Compound; Symmetry; System; Theory; Result; lab value
akimotoite (MgSiO₃); -; (0001) surface plane, 18.3-Å-thick slab; HSE06@PBE; computed Eg 5.4 eV; bulk MgSiO3 (enstatite, Pbca): band gap = 8.8 eV (300 K, normal-incidence specular reflectance)
IrNiGeSi (110); #25; 6.8-Å-thick slab; PBEsol; surface formation energy 1.2 J m⁻²; -